Calculated properties

AM05 run on Au6Si [P4/mmm], neutral Si vacancy (V_{Si}), Si-rich limit, 28-atom supercell (remark: doubtful: it includes the strain energy of another functional's geometry) finished: energy of formation = 1.31 eV
rev-vdW-DF2 run on ordered NbWS2.5Se1.5 [Pm], Cl incorporated on the S sublattice (Cl_{S}) (site 2 of 5), 1 out of 10 finished: average DOS within approximately ±0.4 eV of the Fermi level = 0.427 states/eV per atom
r2SCAN+D3(BJ) run on TaTe5 [Cmcm], nanosheet, 2-layer-thick film finished: average DOS within approximately ±0.2 eV of the Fermi level = 0.425 states/eV per atom
PBEsol run on Mg2Cu4SiGeS6Se2 [Cm] finished: calculated Eg = 0.81 eV
r2SCAN run on Ge2SnSi3C6 [P1] finished: density = 4.781 g cm⁻³, average nearest-neighbor distance = 1.796 Å, unit-cell parameter a = 5.599 Å, lattice parameter b = 5.603 Å, c-axis length = 5.702 Å, mean interatomic distance between silicon and its 2 nearest neighbouring atoms = 1.934 Å
r2SCAN run on Mg2Sc3Ag [P4/mmm], neutral Mg vacancy (V_{Mg}), 24-atom simulation cell, with respect to the elemental phases finished: energy of formation = 1.88 eV
PBEsol run on GeSi2 [P2_1/m], neutral Ge vacancy (V_{Ge}) (next to 2 Ge and 2 Si), 48 atoms/cell finished: mean outward displacement of first-shell atoms from the defect site = -0.382 Å, maximum change in position of a host atom = 0.465 Å
r2SCAN+rVV10 run on K2AgCoH6 [P-3m1], neutral K vacancy (V_{K}), 30 atoms/cell finished: net spin magnetization integrated over the cell = 1 Bohr magnetons, largest atomic spin magnetic moment = 0.368 Bohr magnetons
HSE06 run on MgLaCuGa2 [I-4m2], (100) facet, film 6.4 angstroms in thickness finished: average DOS within approximately ±0.2 eV of the Fermi level = 0.535 states/eV per atom
WC run on Fe2Co3Pt5 [P4/mmm], Ir incorporated on the Pt sublattice (Ir_{Pt}) (site 1 of 3), 20% Ir substitution finished: average DOS within approximately ±0.4 eV of the Fermi level = 1.175 states/eV per atom, spin polarization ratio near the Fermi energy = -24.38 %, net spin magnetization integrated over the cell = 10.5 Bohr magnetons, largest atomic spin magnetic moment = 2.782 Bohr magnetons
PBEsol run on beta-Al2TiO5 [Cmcm], Ta incorporated on the Ti sublattice (Ta_{Ti}), 1 out of 6 (remark: doubtful) finished: net spin magnetization integrated over the cell = 0.104 Bohr magnetons, largest atomic spin magnetic moment = 0.140 Bohr magnetons
HSE06 run on CaAg2SiSe4 [I222], (100) surface, 10.6 Å film finished: VBM depth below vacuum = 5.76 eV
r2SCAN run on In2AlF6 [C2/m], O incorporated on the F sublattice (O_{F}) (2-fold site), 4.17% O substitution finished: average DOS within approximately ±0.4 eV of the Fermi level = 0.022 states/eV per atom
PET-MAD-S 1.6 (machine-learned potential) run on Y3Ag3Si2Ge [P31m], Sb incorporated on the Si sublattice (Sb_{Si}), 1 out of 6 finished: substitutional energy = -0.39 eV
r2SCAN run on G-phase MnAl12, Co incorporated on the Al sublattice (Co_{Al}), 4.17% Co substitution finished: unit-cell parameter a = 7.362 Å, mean dopant–neighbour distance over the 11 closest atoms = 2.670 Å, lattice volume change on a per-atom basis = -2.064 %
r2SCAN run on ordered Sn0.5Ge0.125Si0.375 [Amm2], Pb incorporated on the Ge sublattice (Pb_{Ge}), 1 out of 4 finished: substitutional energy = 0.76 eV
HSE06 run on AgCu3In [P-1], neutral Cu vacancy (V_{Cu}) (site 3 of 4), 30 atoms/cell finished: average DOS within approximately ±0.4 eV of the Fermi level = 0.240 states/eV per atom
HSE06 run on AgGa2Se4 [P-42m], Mn substituting for Ag, 1 in 4 finished: average DOS within approximately ±0.4 eV of the Fermi level = 0.229 states/eV per atom, spin polarization ratio near the Fermi energy = 58.68 %, net spin magnetization integrated over the cell = 2.005 Bohr magnetons, largest atomic spin magnetic moment = 4.521 Bohr magnetons
PBEsol run on In2Ga3Al2Sb7 [Imm2] finished: calculated energy gap between occupied and unoccupied states = 0.135 eV
PBEsol run on Ti2Fe [I4/mmm], (110) surface, 10.4 Å film finished: work function Φ = 4.22 eV
HSE06+D3 run on BaSbSe2F [P2_1/c], nanosheet, 1-layer-thick film finished: calculated direct band gap = 2.211 eV
AM05 run on Pb3Sn2S4Se [Imm2], neutral Sn vacancy (V_{Sn}) (site 2 of 2), 30-atom simulation cell, with respect to the elemental phases (remark: doubtful: it includes the strain energy of another functional's geometry) finished: energy of formation = 1.49 eV
r2SCAN run on Mg2Pd4In3 [P-3m1], neutral Mg-on-Pd antisite defect (Mg_{Pd}) (8-fold site), 36 atoms/cell finished: average DOS within approximately ±0.4 eV of the Fermi level = 0.317 states/eV per atom
PBEsol run on ordered Cs1.5K0.5TeCl4I2 [P-4m2] finished: absorption edge at α = 10 μm⁻¹ = 2.101 eV, optical reflectivity at a wavelength of 589 nm = 30.08 %, RI at 589 nm = 3.353, extinction coefficient k at 589 nm = 0.483, RI at 193 nm = 2.221, extinction coefficient k at 193 nm = 0.597
PBEsol run on Mg5Hf3 [P4/mmm] finished: average volume per atom = 21.9 Å3/atom
PBEsol run on AgCuAl [I4mm], (100) facet, film 7.8 angstroms in thickness finished: average DOS within approximately ±0.2 eV of the Fermi level = 0.306 states/eV per atom
HSE06 run on Sc2N [R-3m], neutral N vacancy (V_{N}) (site 2 of 2), 24 atoms/cell finished: average DOS within approximately ±0.4 eV of the Fermi level = 0.663 states/eV per atom
r2SCAN run on Ti3TaNb [C2/m], (110) facet, film 6.4 angstroms in thickness finished: work function Φ = 3.57 eV
PBEsol run on Zr3Te [P4/mmm], (110) facet, film 10.5 angstroms in thickness finished: average DOS within approximately ±0.2 eV of the Fermi level = 1.130 states/eV per atom
mTASK run on ordered HfS0.5Se1.5 [Pmn2_1] finished: reciprocal of the direction-averaged inverse hole effective mass = 0.338 m₀
PBEsol run on RuPtNi2Al4 [P4/mmm] finished: average DOS within approximately ±0.4 eV of the Fermi level = 0.389 states/eV per atom
PBEsol run on Ti4CrCN4 [R-3m], neutral H interstitial, 40-atom cell, from the pure elements finished: energy of formation = 1.40 eV